Computed values

An O atom (bonded to 2 In and 2 Zn; 3.54 Å from the defect) at an O vacancy holding one H (charge -1; as H on metal; the missing O was bonded to 1 In, 1 Ga and 1 Zn; nearest metals In at 1.7 Å, Zn at 1.8 Å, Ga at 2.3 Å, In at 3.7 Å and In at 4.2 Å) in amorphous InGaZnO4 with a low mass density of 4.75 g cm⁻³ was studied in DFT (r2SCAN) (remark: such values missed their lab check; a learned potential made the glass; metals trap two of the electrons, and in HSE06 such forms are almost never as stable as charge +1; the sign means little, as η is near 1), where its nuclear quadrupole coupling constant C_Q of ¹⁷O equals 1.93 MHz and its asymmetry ηQ of the quadrupole coupling tensor equals 0.91.